When Cu solute atom at the Σ3 (111) symmetric tilt grain boundary about [11̄0] in fcc Al (0.83 nm² per solute atom) is calculated with RPBE (remark: the same calculation in r2SCAN missed its lab check), the E_seg at the most favorable segregation site, relative to a substitutional site in bulk Al (negative if bound) is 0.01 eV.
We ran r²SCAN on interfacial Cu in the Al(111)/Ti-TiN(111) coincidence interface (Ti-terminated TiN) (most open Al site substituted (one solute per 0.90 nm²), 13:12 commensurate cells, misorientation 16.1°, TiN strains -1.7% and -1.7%) (remark: not checked against measurements; an idealized interface, with no sites tried inside the TiN) and found that its solute segregation energy, referenced to a substitutional site in bulk Al (negative values favour segregation) is 0.52 eV.